Computed values

formula  symmetry  case  functional  remark  result
Rb2HgSnSe4  I-42m  -  DFT (LDA)  -  bulk modulus 27 GPa
scandium dioxide  C2/m  -2.4% biaxial strain in the (001) plane  TASK  doubtful  hole mass (harmonic mean over directions) 2.304 m_e
Rb4PtAs2  R-3m  at 6 GPa  DFT (LDA)  -  density of states within about 0.2 eV of the Fermi level 0.824 states/eV per atom
Sc3Pt2Ag  P4/mmm  -  DFT-PBEsol  without LO-TO splitting  highest zone-center phonon frequency 282 cm-1
ordered CdGeP0.5As1.5  C2  on the lattice of Hg2Ge2PAs3  DFT-HSE06  -  calculated smallest direct gap 0.743 eV
tantala  C2/m  -2.25% biaxial strain in the (010) plane  LAK  -  hole mass (harmonic mean over directions) 1.315 m_e
spinel zinc gallate  -  -  evGW0@r2SCAN  -  calculated smallest direct gap 5.152 eV
calcium ferrite-type CaAl2O4  -  -  DFT-HSE06  -  calculated smallest direct gap 6.756 eV; hole mass (harmonic mean over directions) 1.268 m_e